Crystal; Space group; System; Functional; Calculated bandgap energy [eV]
indium gallium aluminum antimonide InGaAl3Sb5; #160; R3m-type order, 21% pairs of dissimilar atoms; sX-LDA; 0.45